Simulation summary

BN in F-43m, N on B's site, charge 0 by DFT (r2SCAN) (remark: such values missed their lab check, which had only other elements) → ΔE<sub>B</sub>(B 1s) relative to the perfect crystal (initial state, mean of 3 atoms 2.3 Å from the defect centre) 0.09 eV, ΔE<sub>B</sub>(B 1s) relative to the perfect crystal (initial state, mean of 6 atoms 2.6 Å from the defect centre) 0.36 eV, ΔE<sub>B</sub>(B 1s) relative to the perfect crystal (initial state, mean of 3 atoms 2.9 Å from the defect centre) -0.75 eV